Task: estimate the r2SCAN+rVV10 on rescaled rev-vdW-DF2 geometries result for the Pd(100) slab with a single Hf-for-Pd substitution at 3.9 Å depth (remark: the same calculation in rev-vdW-DF2 missed its lab check on pure metals).
Answer: Hf_Pd defect formation energy with chemical potentials from solid Hf and solid Pd -4.31 eV

Task: estimate the rev-vdW-DF2 result for the band of the rock of SiH2 bonded to Ge and Si (mixed with the motion of the slab's own bonds; one mode per cell) at the reacting site before the step SiH2* → SiH* + H* (bridging neighbouring atoms of two dimers in one row (Si and Ge)) on otherwise unpassivated Si(001)-2×1 surface (2.4 nm² per periodic cell).
Answer: harmonic frequency ω 391 cm^-1

Q: What does a mean-field microkinetic model on RPBE//rev-vdW-DF2 (worse than guessing on published processes) give for Mo thermal ALD process MoOCl<sub>3</sub>/O<sub>2</sub>/H<sub>2</sub> on Mo(110) (doses: 10 Pa for 2 s then 100 Pa for 10 s then 100 Pa for 10 s, with 5 s purges) (remark: this model missed its lab check; saturation is unsure, as dense layers rebuild the surface; no growth of Mo; that may be false, as this functional puts deposition too far uphill)?
A: The net per-cycle Mo growth at 400 °C is 0.00 atoms/nm².

Task: estimate the r2SCAN with semicore states result for an O atom (bonded to 1 In, 1 Ga and 1 Zn at 1.80 to 2.06 Å) in InGaZnO<sub>4</sub> (amorphous, quench rate = 3 K/ps) (pristine structure from quench run 2) (remark: such values missed their lab check; a learned potential made the glass).
Answer: C_Q (e²qQ/h) of ¹⁷O 4.04 MHz

Q: What does RPBE on r2SCAN geometries give for W at an interstitial site in TiN (titanium nitride) (space group Fm-3m, #225) (remark: not checked against measurements)?
A: The dissolution energy of W, referenced to bulk W is 10.87 eV.

Q: What does hybrid DFT (HSE06) give for a N-on-O substitution in m-HfO<sub>2</sub> (charge +2, spin 1/2, on the O site with 3 Hf at a mean 2.08 Å, about C1 symmetry, nucleus: Hf with 6 O at 2.05 to 2.23 Å and 1 N at 2.24 Å, 2.24 Å from the atom with the most spin) (remark: the isotropic part lacks core polarization)?
A: The ¹⁷⁷Hf principal hyperfine coupling constant (smallest in magnitude) is -14.6 MHz, the ¹⁷⁷Hf principal hyperfine coupling constant (middle by magnitude) is -15.3 MHz and the principal component of A(¹⁷⁷Hf) with the largest absolute value is -17.5 MHz.

Task: estimate the ωB97M-V//r2SCAN+rVV10 result for SiMe3(NHSiMe3) adsorbed on bare α-quartz SiO2(0001), closed by siloxane bridges (intact molecule, surface coverage 0.70 nm^-2) (remark: not checked against measurements).
Answer: adsorption energy (negative if bound) -0.57 eV

Q: What does HISS + transition-state theory with a kT/h prefactor give for an O3≡Si• dangling bond near the SiO<sub>2</sub>/Si<sub>0.5</sub>Ge<sub>0.5</sub>(001) interface, with the Si<sub>0.5</sub>Ge<sub>0.5</sub> pseudomorphically strained to Si (3.6 Å into the amorphous SiO2 from interface 2, total charge 0, reaction: Si• + H2O → Si-OH + H) (remark: one path at one site in one model; an end point may not be fully relaxed; more than one step, with one saddle converged; the path dips below its end; not checked against measurements)?
A: The decadic logarithm of the ZPVE-corrected rate constant of the reverse reaction in s⁻¹ at 125 °C is 0.2 and the decadic logarithm of the ZPVE-corrected rate constant of the reverse reaction in s⁻¹ at 400 °C is 5.6.

Task: estimate the DD-RSH-CAM result for a Sb-on-P substitution in cubic AlP (remark: not converged with the cell's size).
Answer: full width at half maximum of the emission band at room temperature for electron capture at charge +1 0.33 eV

Q: What does rev-vdW-DF2 give for an adlayer of NH on Rh(211) (1.07 nm² cell)?
A: The WF at 0.9 per nm² is 4.89 eV, the mean net charge per adsorbate from Bader analysis, coverage 0.9 per nm² is -0.52 e, the WF at 3.7 per nm² is 4.25 eV, the mean net charge per adsorbate from Bader analysis, coverage 3.7 per nm² is -0.55 e, the WF at 5.6 per nm² is 3.95 eV and the mean net charge per adsorbate from Bader analysis, coverage 5.6 per nm² is -0.57 e.

Q: What does LAK on r2SCAN geometries give for an O atom (bonded to 1 In and 2 Ga at 1.86 to 2.15 Å) in amorphous In-Ga oxide (In:Ga = 2:1) (defect-free, quenched sample 1) (remark: such values missed their lab check; a learned potential made the glass)?
A: The C_Q (e²qQ/h) of ¹⁷O is 5.21 MHz.

Task: estimate the HSE06 on r2SCAN+rVV10 geometries result for polar orthorhombic (Pca21) Hf0.5Zr0.5O2 with Mg on 3.12% of the cation sites and compensating vacancies on 1.56% of the O sites ((001) film at -2% biaxial strain, one quasi-random Zr16Hf15MgO63 cell, lowest unconstrained path found for polarization reversal in 32 formula units).
Answer: calculated E<sub>g</sub> (at the transition state) 5.4 eV